Simulation summary

crystal	symmetry	method	rigidity modulus [GPa]	modulus of elasticity [GPa]	Poisson ratio	volumetric mass density [g/cm^3]	K [GPa]	universal elastic anisotropy index	observed
C₆H₄HgN₄S₂	C2/c, monoclinic	r2SCAN+rVV10	8.1	20.7	0.27	2.93	14.8	1.2	-
C₁₂H₁₀CoN₂O₆	C2/c, monoclinic	r2SCAN+rVV10	13.9	35.7	0.29	2.04	22.1	3.6	-
Ti₂CuZn₆	Cmmm, orthorhombic	r2SCAN	54.0	138	0.28	6.97	106	0.47	-
La₂AgAu₄Ga₃	P4̄m2, tetragonal	r2SCAN	17.2	48.7	0.42	10.8	96.4	0.61	-
SnVS₂	R3̄m, rhombohedral	r2SCAN	25.8	68.1	0.32	4.70	59.9	2.2	-
Mg₂NiSbO₆	P2₁/m, monoclinic	r2SCAN+U	77.5	201	0.30	5.34	160	0.47	-
Fe₂Rh₂Pt₅	Fmmm, orthorhombic	r2SCAN	97.5	258	0.32	16.5	243	0.52	-
ZrSn2	Fddd	r2SCAN	60.6	150	0.24	7.98	92.9	0.50	-
CdP₂O₆	C2/c, monoclinic	r2SCAN	24.3	62.8	0.29	3.66	48.8	1.6	CdP2O6 (orthorhombic, P212121): density 3.88 g/cm³ (X-ray diffraction)
BaIn₂Te₄	P4/nbm, tetragonal	r2SCAN+rVV10	14.1	35.5	0.26	5.56	23.8	0.22	-
Ca₁₀Al₆Ge₉	R3̄m, rhombohedral	r2SCAN	39.9	95.5	0.20	3.46	52.6	0.02	-
SrY₂PdO₆	P2₁/c, monoclinic	r2SCAN	58.3	150	0.29	5.68	109	0.48	-
LiMoO₂(PO₄)	P2₁/c, monoclinic	r2SCAN	38.0	94.0	0.24	3.40	53.0	1.1	-
BaFeN₃	C2/m, monoclinic	r2SCAN	14.3	38.8	0.36	4.15	40.8	3.4	-
MgPdAgZn	F4̄3m, cubic	r2SCAN	30.3	83.1	0.37	8.11	108	5.9	-
CaCr₂HfO₆	R3, rhombohedral	r2SCAN+U	87.9	226	0.29	6.27	170	0.25	-
BaFeCr2O8	C2/m	r2SCAN+U	24.4	62.1	0.27	3.87	36.5	1.4	-
YScAg2	P4/mmm	r2SCAN	30.3	80.6	0.33	6.65	79.4	0.31	-
Sc₂Fe₂Ge₂C	C2/m, monoclinic	r2SCAN	67.0	170	0.27	5.77	121	0.82	-
Sc₃Zr	Imm2, orthorhombic	r2SCAN	38.5	96.5	0.25	3.86	65.0	0.01	-
Remeika phase Sm₃Ir₄Sn₁₃	-	r2SCAN	55.6	141	0.26	9.97	99.4	0.11	-
K₅H₃S₅O₁₄	C2/m, monoclinic	r2SCAN	8.8	23.2	0.32	2.26	20.5	1.2	-
Sc4PdAg2Al	R-3m	r2SCAN	36.1	96.0	0.33	5.68	93.8	0.98	-
W₂NiRh	Pmm2, orthorhombic	r2SCAN	124	328	0.32	15.8	297	0.66	-
Sr2Ag4In5	Immm	r2SCAN	20.2	53.4	0.32	7.30	49.6	1.0	-
Y₄AsTe₃	I4/mmm, tetragonal	r2SCAN+rVV10	35.2	90.4	0.28	6.05	69.5	2.4	-
Sr3Ru4O12	I4/mmm	r2SCAN	94.5	240	0.27	6.07	174	0.23	-
MgZn₂Mn₃O₈	P1, triclinic	r2SCAN+U	65.8	172	0.31	5.11	140	0.89	-
Ni5Ga4Al	P4/mmm	r2SCAN	57.0	155	0.36	8.38	178	3.6	-
Hf2MnPt	P4/mmm	r2SCAN	72.9	194	0.33	15	187	0.08	-
Sc₃Cu₂Ga₂	Immm, orthorhombic	r2SCAN	50.4	128	0.27	5.38	88.7	0.79	-
HoRh₃C	Pm3̄m, cubic	r2SCAN	85.0	226	0.33	11.4	218	0.01	-